First-principles data

| Crystal | Symmetry | System | Theory | Remark | Result |
|---|---|---|---|---|---|
| rutile SnO2 | P42/mnm | -1.5% biaxial strain in the (100) plane | MACE-MPA-0 (machine-learned potential) | - | energy difference ΔE with respect to the unstrained lattice 4.482 meV per atom; ⟨σ_∥⟩ (tension positive) -3.825 GPa |
| VPd2 | Immm | -1% biaxial strain in the (010) plane | MEAM (force field) | - | energy difference ΔE with respect to the unstrained lattice 1.565 meV per atom; ⟨σ_∥⟩ (tension positive) -1.778 GPa |
| Mg3ZnO4 | Pmmm | +2% biaxial strain in the (100) plane | DFT (LDA) | - | energy difference ΔE with respect to the unstrained lattice 8.694 meV per atom; ⟨σ_∥⟩ (tension positive) 7.291 GPa |
| La2Y3LuO9 | P3m1 | -3.6% uniaxial strain along [0001], other dimensions held | DFT-r2SCAN | - | energy difference ΔE with respect to the unstrained lattice 10.60 meV per atom; longitudinal stress in uniaxial tension (+) or compression (−) -6.186 GPa |
| Lu2Pt2O7 | Fd-3m | -2.4% biaxial strain in the (111) plane | PET-OMAD-S (machine-learned potential) | - | energy difference ΔE with respect to the unstrained lattice 15.90 meV per atom; ⟨σ_∥⟩ (tension positive) -9.751 GPa |
| Cs2NaVI6 | P-3m1 | +1.5% shear strain between [1-100] and [0001] | DFT-r2SCAN | doubtful | energy difference ΔE with respect to the unstrained lattice 0.026 meV per atom |
| RuTiTaO6 | P42nm | -1.5% biaxial strain in the (001) plane | PET-OMat-S (machine-learned potential) | - | energy difference ΔE with respect to the unstrained lattice 5.051 meV per atom; ⟨σ_∥⟩ (tension positive) -4.738 GPa |
| CsHgNO3Cl2 | P63/mmc | +1% biaxial strain in the (10-10) plane | MACE-MPA-0 (machine-learned potential) | - | energy difference ΔE with respect to the unstrained lattice -2.152 meV per atom; ⟨σ_∥⟩ (tension positive) 0.265 GPa |
| Zr3InN | Pm-3m | -3% uniaxial strain along [001], other dimensions held | AM05 | doubtful | energy difference ΔE with respect to the unstrained lattice 8.648 meV per atom |
| InTaO4 (indium tantalate) | Cmcm | -2.4% biaxial strain in the (001) plane, other dimensions held | PET-OMAD-S (machine-learned potential) | - | energy difference ΔE with respect to the unstrained lattice 10.36 meV per atom; ⟨σ_∥⟩ (tension positive) -4.760 GPa |
| MgHg2S3 | Cc | -2.4% uniaxial strain along [010] | DFT-r2SCAN | - | energy difference ΔE with respect to the unstrained lattice 2.230 meV per atom; longitudinal stress in uniaxial tension (+) or compression (−) -1.165 GPa |
| wurtzite CdS | P63mc | +3% shear strain between [0001] and [11-20] | DFT-r2SCAN | - | energy difference ΔE with respect to the unstrained lattice 1.047 meV per atom; stress in shear 0.438 GPa |
| AgCuHgGeS4 | I-4 | -2% uniaxial strain along [100] | PET-MAD-S 1.6 (machine-learned potential) | - | energy difference ΔE with respect to the unstrained lattice 0.760 meV per atom; longitudinal stress in uniaxial tension (+) or compression (−) -0.595 GPa |
| In3BP4 | Imm2 | -2.4% biaxial strain in the (001) plane | PET-MAD-S 1.6 (machine-learned potential) | - | energy difference ΔE with respect to the unstrained lattice 5.925 meV per atom; ⟨σ_∥⟩ (tension positive) -1.784 GPa |
| NaTaI6 | C2/m | +2% biaxial strain in the (010) plane, other dimensions held | r2SCAN+D3(BJ) | - | energy difference ΔE with respect to the unstrained lattice 2.966 meV per atom; ⟨σ_∥⟩ (tension positive) 0.577 GPa |
| HfMnAu6 | C2/m | +1.2% uniaxial strain along [010] | PET-OMat-S (machine-learned potential) | - | energy difference ΔE with respect to the unstrained lattice 0.489 meV per atom; longitudinal stress in uniaxial tension (+) or compression (−) 0.782 GPa |